DFT results

With r²SCAN+rVV10, we obtain for a freestanding ZrO2 membrane with (001) faces and 6 cation layers, derived from the monoclinic P21/c polymorph (2×1 cell, bare, 2 Sm on Zr sites and 1 O vacancy per 54 Å² cell, dopants in the outermost cation layer) (remark: this method missed its lab check; the doped film is only metastable with the dopants in the middle; includes a rearrangement of a face with the dopants in the middle) an E_seg (vs. film center, < 0 favorable) of -0.516 eV per Sm.